Calculated properties

Q: What does PBE+D3(BJ) give for the Mo$_{\mathrm{i}}^{×}$ defect in tungsten molybdenum oxide WMoO$_4$ (space group P$\bar{6}$m2, No. 187) (simulation box of 24 atoms)?
A: The maximum atomic displacement in the host lattice is 0.850 Å.

Task: estimate the PBE result for Ti2MoWGe4Si4 (space group C2).
Answer: DOS within ~0.4 eV of E$_F$ 0.384 states/eV per atom

Task: estimate the PBEsol result for the (100) surface of TiIrO4 (space group Cmmm) (9.6 Å film).
Answer: specific surface energy 1.52 J m⁻²

Task: estimate the PBE0@PBE result for SnSiO$_4$ (space group Pc, No. 7).
Answer: computed band-gap energy 5.13 eV

Task: estimate the PBE result for silicon carbide (space group P6$_3$/mmc, No. 194).
Answer: unit cell dimension a 2.877 Å, c 4.762 Å, density 3.902 g/cc, nearest-neighbor distance averaged over all atoms 2.043 Å and smallest interatomic separation 2.043 Å
In the lab, SiC (phase not stated) shows a density of 3200 kg/m³ (filament).

Q: What does PBEsol give for the barium titanium tantalum oxide Ba$_2$TiTaO$_6$ (space group P4/mmm, No. 123)?
A: The DOS within ~0.4 eV of E$_F$ is 0.212 states/eV per atom.

Q: What does r²SCAN+rVV10 give for Sc2BC2 (space group I4/mmm)?
A: The DOS within ~0.4 eV of E$_F$ is 0.343 states/eV per atom.

Task: estimate the LDA result for the (100) surface of gallium aluminum nitride GaAlN$_2$ (space group Pmn2$_1$, No. 31) (6.3 Å slab).
Answer: ionisation energy 6.16 eV